Compound & Symmetry & System & Theory & Remark & Result \\
\hline
Cr$_{4}$TaSc & F-43m & neutral scandium vacancy (VSc), 24-atom supercell & TPSS & - & electronic density of states near the Fermi level (within about 0.4 eV) 1.027 states/eV per atom \\
Al$_{8}$Pt$_{4}$RhIr & P2/m & - & DFT-HSE06 & - & ΔH$_{f}$ -1.20 eV/atom \\
La2YNi & P4mm & (110) surface, 9.8 Å film & DFT-PBEsol & - & electron work function 2.91 eV \\
NiFe$_{2}$Te$_{2}$ & Ibam & two-dimensional (2D) nanosheet, 2-layer slab & HSE06+D3(BJ) & - & magnetic moment per atom 1.57 μ_B/atom \\
PdNa$_{2}$H$_{4}$ & I4/mmm & - & DFT-r2SCAN & - & ΔH$_{f}$ -0.32 eV/atom \\
BaIr4Si4 & I4/m & - & SevenNet-l3i5 (machine-learned potential) & without LO-TO splitting & highest Γ-point phonon frequency 494 1/cm \\
A15 Nb3Sn & Pm-3n & Cu substituting for Nb, 1 in 24 & DFT-r2SCAN & - & substitution energy 0.66 eV \\
Be2Hf & P6/mmm & (11-20) surface, 5.6 Å film & DFT-HSE06 & - & electron work function 4.43 eV \\